DFT results

According to optB88-vdW, monoclinic ordered Mg0.25Cd0.75Te0.5S0.25Se0.25 [Pm] (remark: doubtful: it includes the strain energy of another functional's geometry) has an energy of mixing from MgCd3S3Se and MgCd3Te3Se in the Pm structure of 0.007 meV/atom.